Simulation summary

crystal & space group & case & theory & remark & result \\
\hline
Si(100)-(2×1):Cl with one Cl per dimer atom & - & etch step (*Si)2(*SiCl)SiCl + CF3(g) → (*Si)2SiCl(CF3) + *SiCl• (CF3• breaking the Si-Si dimer bond), 1.18 nm² supercell & r2SCAN+rVV10 & - & Si-C distance at the transition state (a bond that the reaction forms) 2.68 Å; scissile Si–Si bond length in the transition-state geometry 2.56 Å \\
low-quartz SiO$_2$(0001) slab, 9.7 geminal silanols per nm², after OH → Cl exchange at 0.7 per nm² & - & recoil ejection of SiCl(OH) from the surface, 21.83 eV recoil of SiCl(OH) as a whole along the outward surface normal, 2 Si-O bonds to the surface, Si 1.60 Å below the highest atom, 1.44 nm² cell, 0 K, single trajectory, departing fragment = kicked atoms plus any ligands still attached, minus any atoms that broke away & r2SCAN molecular dynamics & - & peak retarding force on the leaving fragment 9.30 eV/Å; rise of the departing fragment at the maximum attractive force 1.02 Å \\
amorphous indium gallium zinc oxide with an atomic ratio of In:Ga:Zn = 1:4:1 & - & Ga atom (bonded to 5 O; 3.33 Å from the defect) at an O vacancy holding two H (charge 0; as two H on metals; the missing O was bonded to 3 Ga and 1 Zn; nearest metals Ga at 1.7 Å, Ga at 2.0 Å, Ga at 2.4 Å, Zn at 2.7 Å and Ga at 3.5 Å) & HSE06 on r2SCAN geometries & such values missed their lab check; a learned potential made the glass & C_Q (e²qQ/h) of ⁷¹Ga -20.9 MHz \\
tetragonal SrTiO3 & I4/mcm & Ir on Ti's site, charge 0, spin 1/2, about C1 symmetry, nucleus: Ir with 6 O at 1.95 to 2.01 Å, part of the defect and with the most spin & PBEsol on HSE06 geometries & some of the distortion may be the host's own & Voronoi atomic spin population ρ 0.527 electrons \\